When butyltrihydroxysilane adsorbed on amorphous Si$_3$N$_4$, surface groups: 4.3 NH$_2$/nm² + 4.3 NH/nm² (in-plane cell area 1.16 nm²) is calculated with transition-state theory on ωB97M-V//r2SCAN+rVV10 (remark: not checked against measurements; one patch of a glass that a learned potential made; the slab has a lower form), the Arrhenius activation energy of molecular desorption (250 °C) is 1.32 eV, the log10 of the rate constant of molecular desorption in s⁻¹ (150 °C) is 4.5, the log10 of the rate constant of molecular desorption in s⁻¹ (250 °C) is 7.5, the log10 of the rate constant of molecular desorption in s⁻¹ (350 °C) is 9.5 and the log10 of the rate constant of molecular desorption in s⁻¹ (450 °C) is 11.0.

We ran r2SCAN+rVV10 on pentanenitrile adsorbed on amorphous SiO$_2$ with 4.1×10¹⁴ OH/cm² (in-plane cell area 1.45 nm²) (remark: not checked against measurements; one patch of a glass that a learned potential made; the slab has a lower form) and found that its molecular adsorption energy (negative if bound) is -1.25 eV.

We ran TASK on r2SCAN geometries on 1.56 at.% In-substituted Ge (Fd-3m, impurity density 6.8×10²⁰ cm⁻³) (periodically repeated neutral dopants, lattice constants fixed at the undoped r2SCAN values, no SOC, L-point conduction band edge) (remark: not checked against measurements) and found that its dopant scattering potential for holes (rms matrix element times cell volume, between states 0.55 Å⁻¹ apart and 0.38 eV from the band edge) is 100 eV Å³.

We ran CCSD(T)//ωB97X-D3(BJ) on e + SnH$_3$F → H + SnH$_2$F+ + 2e (dissociative ionization, gas phase) (remark: not checked against measurements) and found that its thermochemical threshold energy at 0 K is 11.26 eV.

We ran HSE06 on r2SCAN+rVV10 geometries on an antiparallel HfSe$_2$/ZrSe$_2$ heterobilayer with AbC AcB stacking (HfSe$_2$ on top) (stacking order: bottom → top, anions: uppercase, in-plane lattices: strained to match) (remark: not checked against measurements) and found that its valence band maximum relative to the vacuum above (at Γ) is -6.055 eV, its share of the valence band maximum on layer 1 from the bottom is 86 %, its share of the valence band maximum on layer 2 from the bottom is 14 %, its conduction band minimum relative to the vacuum above (at M) is -4.950 eV, its share of the conduction band minimum on layer 1 from the bottom is 100 % and its share of the conduction band minimum on layer 2 from the bottom is 0.00 %.

We ran PBEsol + Boltzmann transport with a constant mean free path on TaMo$_2$B$_2$ (P4/mbm, #127) (r2SCAN-optimized geometry) (remark: the same calculation in r2SCAN missed its lab check) and found that its apparent carrier density from the size of the mean Hall coefficient at 295 K is 3.45 ×10²² cm⁻³ and its Hall mobility at 295 K per nm of mean free path is 1.80 cm²/(V s).

We ran RPBE//rev-vdW-DF2 on atomic Ru adsorbed on Ru(0001) precovered with 1.9 C6H6 per nm² (slab cell with a surface area of 1.59 nm²) (remark: the same calculation in rev-vdW-DF2 missed its lab check on clean surfaces) and found that its formation energy (against Ru(s)) is 1.81 eV.

When a pair of neutral Be and Fe atoms in vacuum (lowest-energy electronic solution found, vs. two non-interacting atoms) is calculated with scalar-relativistic MP2 (remark: not checked against measurements), the interaction energy (0.35 Å apart) is 616.6 eV, the interaction energy (0.4 Å apart) is 436.6 eV, the interaction energy (0.45 Å apart) is 319.7 eV, the interaction energy (0.5 Å apart) is 239.1 eV, the interaction energy (0.6 Å apart) is 135.7 eV and the interaction energy (0.7 Å apart) is 76.37 eV.